r2SCAN+SOC run on monoclinic Ag2La2Mg2SiGe3 in C2 finished: mean density of states in a window of roughly ±0.4 eV centred on EF = 0.404 states/eV per atom, mixing enthalpy with respect to I-4m2 MgLaAgSi2 and I-4m2 MgLaAgGe2 = 0.849 meV/atom